Simulation summary

formula  system  method  remark  result
cyclo[CH2CH2CH2CHCHCH] adsorbed on Rh(100)  -  optB88-vdW//rev-vdW-DF2  the same calculation in rev-vdW-DF2 missed its lab check  formation energy (against CH4(g) and H2(g)) 3.75 eV
HCOO adsorbed on the (10-15) face of ruthenium with an existing adlayer of 1.8 EtCp/nm²  surface cell area 1.69 nm²  rev-vdW-DF2  this method missed its lab check on clean surfaces  formation energy (against H2O(g), CH4(g) and H2(g)) -0.07 eV
COOH(ads) on CH2CHCHCH2-precovered Mo(110) with a CH2CHCHCH2 areal density of 1.8 × 10^14 cm⁻²  surface cell area 1.12 nm²  rev-vdW-DF2  this method missed its lab check on clean surfaces; the layer has a lower arrangement that the search missed  formation energy (against H2O(g), CH4(g) and H2(g)) 0.49 eV; change in adsorption energy from the clean surface (positive if weaker) -0.06 eV
CHOH(ads) on CH2CHCH2-precovered Ir(111) with a CH2CHCH2 areal density of 2.9 × 10^14 cm⁻²  surface cell area 1.03 nm²  optB88-vdW//rev-vdW-DF2  the same calculation in rev-vdW-DF2 missed its lab check on clean surfaces  formation energy (against CH4(g), H2O(g) and H2(g)) 1.23 eV; change in adsorption energy from the clean surface (positive if weaker) 0.31 eV